Computed values

r²SCAN+U predicts that monoclinic CoAlTeO6 (space group C2/c, No. 15) has an electrons per atom (filled shells, Te 5p) of 1.2, a band centre from the valence band top (filled shells, Te 5p) of -5.52 eV, an electrons per atom (filled shells, O 2p) of 5.1 and a band centre from the valence band top (filled shells, O 2p) of -2.81 eV.

r²SCAN+rVV10 predicts that FrAlS3 (space group P21/c) has an electrons per atom (filled shells, Al 3p) of 1.6, an electrons per atom (filled shells, S 3p) of 4.7 and a band centre from the valence band top (filled shells, S 3p) of -2.45 eV.

r²SCAN predicts that triclinic cadmium diphosphate (space group P-1, No. 2) has an electrons per atom (filled shells, Cd 4d) of 10, a band centre from the valence band top (filled shells, Cd 4d) of -6.04 eV, an electrons per atom (filled shells, P 3p) of 1.1, a band centre from the valence band top (filled shells, P 3p) of -5.29 eV, an electrons per atom (filled shells, O 2p) of 5.1 and a band centre from the valence band top (filled shells, O 2p) of -2.98 eV.

r²SCAN+rVV10 gives rhombohedral PbSn2I6 (space group R-3m, No. 166) an electrons per atom (filled shells, I 5p) of 5.2 and a band centre from the valence band top (filled shells, I 5p) of -2.06 eV.

r²SCAN gives orthorhombic Ta3Ag (space group Cmmm, No. 65) an electrons per atom (filled shells, Ta 5d) of 4.1, a band centre from the Fermi level (filled shells, Ta 5d) of -1.83 eV, an electrons per atom (filled shells, Ag 4d) of 9.7 and a band centre from the Fermi level (filled shells, Ag 4d) of -5.23 eV.

r²SCAN gives tetragonal MnNi2RhN (space group P4/mmm, No. 123) an electrons per atom (filled shells, Mn 3d) of 5.4, a band centre from the Fermi level (filled shells, Mn 3d) of -2.89 eV, an electrons per atom (filled shells, Ni 3d) of 8.7, a band centre from the Fermi level (filled shells, Ni 3d) of -2.01 eV, an electrons per atom (filled shells, Rh 4d) of 8.5 and a band centre from the Fermi level (filled shells, Rh 4d) of -2.15 eV.

r²SCAN+rVV10 predicts that orthorhombic BaSc2Te4 (space group Cmcm, No. 63) has an electrons per atom (filled shells, Ba 5p) of 6.0, a band centre from the valence band top (filled shells, Ba 5p) of -13.31 eV, an electrons per atom (filled shells, Sc 3d) of 1.7, a band centre from the valence band top (filled shells, Sc 3d) of -2.38 eV, an electrons per atom (filled shells, Te 5s) of 1.8 and a band centre from the valence band top (filled shells, Te 5s) of -10.70 eV.

r²SCAN gives trigonal Li3NdBi2 (space group P-3m1, No. 164) an electrons per atom (filled shells, Nd 5d) of 2.0, an electrons per atom (filled shells, Bi 6s) of 1.7, a band centre from the Fermi level (filled shells, Bi 6s) of -10.97 eV, an electrons per atom (filled shells, Bi 6p) of 4.3 and a band centre from the Fermi level (filled shells, Bi 6p) of -2.45 eV.